DFT results

La7In [Fm-3m], +4.5% uniaxial strain along [110] / DFT-r2SCAN / mean density of states in a window of roughly ±0.2 eV centred on EF: 1.345 states/eV per atom / E_strain: 5.858 meV per atom / uniaxial normal stress (compression negative): 1.292 GPa
HfCuGe [P6₃mc], with the lattice vectors of HfCuSn / mBEEF / mean density of states in a window of roughly ±0.2 eV centred on EF: 0.349 states/eV per atom